Simulation summary

Formula; Space group; Case; Functional; Remark; Result
BaTaRhO6; P312, no. 149; (11-20) facet, t_film = 7.9 Å; DFT (PBEsol); -; maximum site-projected spin moment 0.318 Bohr magnetons
L12 Ni3Ge; Pm-3m; Rh substituting for Ge, 1 in 8; hybrid DFT (HSE06); -; substitution energy 2.60 eV
ordered In0.25Al0.75As; I2_12_12_1, no. 24; neutral vacancy on the As sublattice (next to 4 Al), 32 atoms per supercell; hybrid DFT (HSE06); doubtful; "net spin magnetic moment per cell 0.000 Bohr magnetons; maximum site-projected spin moment 0.000 Bohr magnetons"
HfRuFeGa; F-43m, no. 216; (110) facet, t_film = 8.6 Å; SevenNet-l3i5 (machine-learned potential); -; surface energy 1.66 J m-2
Ga7P3As4; Imm2, no. 44; neutral vacancy on the As sublattice (site 4 of 4), 28-atom simulation cell, with respect to the elemental phases; PET-MAD-S 1.6 (machine-learned potential); -; formation energy 3.34 eV
bismuth triselenide (Bi2Se3); R-3c, no. 167; neutral Se self-interstitial, 30-atom simulation cell, Se-rich chemical potentials; DFT (LDA); doubtful: it includes the strain energy of another functional's geometry; formation energy 0.49 eV
MgCdS2; R3m; neutral S vacancy (next to 4 Mg), 32-atom cell, from the pure elements; DFT (r2SCAN); -; formation energy 4.93 eV
TiRuCoGe; F-43m, no. 216; (110) facet, t_film = 6.3 Å; hybrid DFT (HSE06); -; magnetization M 0.25 μ_B/atom